Computed values

Within r²SCAN, Ba$_{2}$PdAu$_{6}$Si (R$\bar{3}$m, rhombohedral) is found to have a V/N of 24.1 A^3/atom.
Within GGA-PBEsol, the BaMoF$_{6}$(11$\bar{2}$0) surface (R$\bar{3}$m, rhombohedral) (3.7 Å film) is found to have an IP of 4.79 eV.
Within HSE06+D3(BJ), a neutral Sb-on-S antisite (6-fold site) in Bi2Sb4S2Te7 (P3m1) (45-atom cell) is found to have a computed widest band gap in the vicinity of the Fermi level of 0.434 eV.
Within r²SCAN+D4, the BaCu$_{2}$S$_{2}$(001) surface (Pnma, orthorhombic) (15.3 Å film) (remark: doubtful: it includes the strain energy of another functional's geometry) is found to have an E$_{surf}$ of 0.83 J/m2.
The (100) surface of Ti5In2Bi (I4/mmm) (6.3 Å film) was studied in GGA-PBEsol, where its E$_{surf}$ equals 1.45 J/m2.
PdPt3Ni4Ge2Ti2 (I4mm) was studied in optPBE-vdW (remark: doubtful: it includes the strain energy of another functional's geometry), where its formation energy equals -0.40 eV/atom.
Neutral antisite antimony on the tin sublattice in Sr$_{2}$SnSb$_{2}$ (P4/mbm, tetragonal) (30-atom cell) was studied in HSE, where its DOS within ~0.4 eV of E$_{F}$ equals 0.462 states/eV per atom.
Within r²SCAN, a neutral silicon vacancy defect in Ta$_{2}$TiC$_{2}$Si (I4mm, tetragonal) (30-atom cell) is found to have a DOS within ~0.4 eV of E$_{F}$ of 0.374 states/eV per atom.
the Mg$_{8}$PdAu$_{2}$(001) surface (Immm, orthorhombic) (12.5 Å film) was studied in r²SCAN, where its DOS within ~0.2 eV of E$_{F}$ equals 0.360 states/eV per atom.
Within HSE, neutral antisite lithium on the niobium sublattice in LiNbTe$_{2}$ (P6$_{3}$/mmc, hexagonal) (32-atom cell) is found to have a computed gap between the highest occupied and lowest unoccupied levels of 0.000 eV.
Within optB86b-vdW, Au substituting for Pt (next to 5 Al and 7 Pt) in Pt5Al3 (Pbam) (1 in 20) (remark: doubtful: it includes the strain energy of another functional's geometry) is found to have an energy of substitution of 1.04 eV.
Nb substituting for Sc (next to 8 Sc and 4 Zr) in MgSc4Zr (P4/mmm) (1 in 16) was studied in rev-vdW-DF2 (remark: doubtful: it includes the strain energy of another functional's geometry), where its energy of substitution equals 0.26 eV.
Within optB88-vdW, Rb$_{2}$SiF$_{6}$ (Fm$\bar{3}$m, cubic) is found to have a computed lowest direct bandgap of 7.330 eV.
Within r²SCAN+SOC, BaMgAg (Pnma, orthorhombic) is found to have a DOS within ~0.4 eV of E$_{F}$ of 0.672 states/eV per atom.
Within r²SCAN, Sr$_{2}$Bi$_{2}$O$_{2}$Se$_{3}$ (C2/m, monoclinic) is found to have a shortest interatomic contact of 2.085 Å.
EuHg$_{3}$ (P6$_{3}$/mmc, hexagonal) was studied in PET-OMat-S (machine-learned potential) (remark: not the ground state), where its V/N equals 26.8 A^3/atom.